We ran r²SCAN on V5Mo3 [P4/mmm] and found that its width of the hyperbolic region is 0.00 eV and its average interband ε₂ between 800 and 2500 nm is 42. When BaCaCu2Zn2 [P-3m1] is calculated with r²SCAN, the width of the hyperbolic region is 0.00 eV and the average interband ε₂ between 800 and 2500 nm is 33. When BaPt4Zn6 [P-6m2] is calculated with r²SCAN, the width of the hyperbolic region is 0.00 eV and the average interband ε₂ between 800 and 2500 nm is 58. We ran r²SCAN on YMgNi [P-62m] and found that its width of the hyperbolic region is 0.00 eV and its average interband ε₂ between 800 and 2500 nm is 42. When Sc2MgZrRh4 [R-3m] is calculated with r²SCAN, the width of the hyperbolic region is 0.00 eV and the average interband ε₂ between 800 and 2500 nm is 42. We ran r²SCAN on AlGe [Cm] and found that its width of the hyperbolic region is 1.43 eV and its average interband ε₂ between 800 and 2500 nm is 7.9. We ran r²SCAN on Ba2Mg15In2 [R-3m] and found that its width of the hyperbolic region is 0.00 eV and its average interband ε₂ between 800 and 2500 nm is 63. When Rb2Mo3As3 [P-6m2] is calculated with r2SCAN+rVV10, the width of the hyperbolic region is 0.00 eV and the average interband ε₂ between 800 and 2500 nm is 4.5.